{"formula": "BiAlO3", "case": "film, in (001) orientation,, ~10 Å thick, indexed on the ordered crystal's axes, outermost Bi replaced by Ga", "xc": "PBEsol", "calculated band gap [eV]": 1.62}
{"formula": "Hf2ZrCN2(100) slab", "sg": "Immm", "case": "film 9.7 angstroms in thickness", "xc": "HSE06", "calculated band gap [eV]": 0.00}